First-principles data

* PtTa2S6 (C2/m), P substituting for S (site 1 of 3), 1 in 18: rVV10 substitution energy E_sub 1.62 eV
* tetragonal ordered Cs0.5Na0.5MgSb (P4mm), bismuth incorporated on the antimony sublattice (Bi(Sb)) (site 2 of 2), 1 of 8 replaced: DFT-r2SCAN substitution energy E_sub 0.39 eV
* tetragonal MnFeCo2Ni4 (P4/mmm), silver incorporated on the cobalt sublattice (Ag(Co)) (next to 4 Mn and 8 Ni), 1 of 8 replaced: DFT-r2SCAN substitution energy E_sub 0.89 eV
* rhombohedral Zr3O (R-3c), cobalt incorporated on the zirconium sublattice (Co(Zr)), 1 of 24 replaced: DFT-r2SCAN substitution energy E_sub 2.07 eV
* YCu6Ge2 (P4/mmm), Ga substituting for Ge, 1 in 8: DFT-r2SCAN substitution energy E_sub -0.06 eV
* cubic Mn8N (Fm-3m), carbon incorporated on the nitrogen sublattice (C(N)), 1 of 4 replaced: DFT-r2SCAN (remark: doubtful: the cells may be in different spin or electronic states, so their differences needn't come from the stated change) substitution energy E_sub 0.53 eV
* Ga4Al3P7 (Imm2), Si substituting for Ga (site 1 of 2), 1 in 8: DFT-HSE06 (remark: doubtful: it includes the strain energy of another functional's geometry) substitution energy E_sub 1.69 eV
* monoclinic HfSnS4 (C2/m), bismuth incorporated on the tin sublattice (Bi(Sn)), 1 of 6 replaced: optPBE-vdW (remark: doubtful: it includes the strain energy of another functional's geometry) substitution energy E_sub 0.76 eV
* In3Al2P3Sb2 (Cm), Ge substituting for P (site 3 of 3), 1 in 9: vdW-DF (remark: doubtful: it includes the strain energy of another functional's geometry) substitution energy E_sub 1.32 eV
* TaFeGe (P63mc), Mo substituting for Ta, 1 in 12: DFT-r2SCAN substitution energy E_sub 0.81 eV
* monoclinic Hf10VSnSb4 (C2), phosphorus incorporated on the antimony sublattice (P(Sb)), 1 of 8 replaced: DFT-HSE06 substitution energy E_sub -0.59 eV
* alpha-Ti3C2Si, palladium incorporated on the silicon sublattice (Pd(Si)), 1 of 8 replaced: r2SCAN+rVV10 substitution energy E_sub 0.79 eV